First-principles data

formula  space group  theory  excess enthalpy over a mechanical mixture of I4̄ CuHg₂GaSe₄ and I4̄ CuHg₂GaS₄ [meV atom⁻¹]
CuHg2GaSe3S  P1  vdW-DF-cx  0.762